Simulation summary

MACE-MPA-0 (machine-learned potential) predicts that tetragonal AgAl3 (space group P4/mmm, tetragonal) has a formation energy of 0.0 eV per atom.